PBEsol gives Sr4Zn (space group I4/mmm) an elastic modulus C33 of 27.36 GPa, an elastic modulus C44 of 12.76 GPa, a Poisson's ratio ν_H in the Hill approximation of 0.224, a polycrystalline longitudinal elastic wave velocity v_l of 3.095 km s⁻¹, a transverse acoustic velocity v_T in polycrystalline form of 1.847 km s⁻¹ and a θ_D from elastic constants of 175.3 K.